First-principles data

clean Cu(100), N atom (in C6H18N3Sn; bonded to 2 C and Sn, and to Cu of the surface) of reacted Sn(NMe2)4 (split into C6H18N3Sn (on Cu) and C2H6N (on Cu)), θ = 0.99 nm⁻²
functional: r2SCAN ΔSCF on r2SCAN+rVV10 geometries
remark: not checked against measurements; other products may be lower
N 1s BE shift vs. N bonded to 2 C and Sn in Sn(NMe2)4(g) (WF of adsorbate-free surface added): -0.77 eV
ΔE$_{B}$(N 1s), initial-state part (vs. N bound to 2 C and Sn in gas-phase Sn(NMe2)4, adsorbate-free surface WF added): 1.49 eV
final-state (screening) part of the N 1s shift (relative to N bonded to 2 C and Sn in gaseous Sn(NMe2)4, after adding the adsorbate-free surface's work function): -2.26 eV

a-HfO$_{2}$ (6.7 F/nm²), N atom (bonded to N) of intact adsorbed N2O, θ = 0.84 nm⁻²
functional: r2SCAN ΔSCF on r2SCAN+rVV10 geometries
remark: not checked against measurements; one small patch, and a learned potential made the glass; the surface is metastable, as it has a lower form; less sure, as electrons probably drifted into a level that the hole pulls down
N 1s core-level shift (CLS) from N bonded to N in the free N$_{2}$O molecule: -0.49 eV
final-state contribution to the N 1s core-level shift relative to N bonded to N in gas-phase N$_{2}$O: -1.85 eV

p(2×2) asymmetric-dimer reconstruction of clean Ge(100), N atom (bonded to H and 2 C, and to Ge of the surface) of intact adsorbed HNMe2, θ = 0.78 nm⁻²
functional: HSE06 ΔSCF on r2SCAN+rVV10 geometries
remark: not checked against measurements
N 1s binding energy shift referenced to N bonded to H and 2 C in gaseous HNMe2: 0.83 eV

Si(100)-(2×1), with one OH and one H on each dimer, and every OH on the same side of the row, N atom (in a molecule with no bond to the surface; bonded to 3 C; one of 2 alike) of intact adsorbed 1,3-dimethylimidazol-2-ylidene, coverage 0.85 per nm²
functional: HSE06 ΔSCF on r2SCAN+rVV10 geometries
remark: not checked against measurements; the surface is metastable, as it has a lower form; at best metastable, as a reacted form is lower; less sure, as electrons probably drifted into a level that the hole pulls down
N 1s binding energy shift with respect to the N atom bonded to 3 C in IMe vapour: 0.26 eV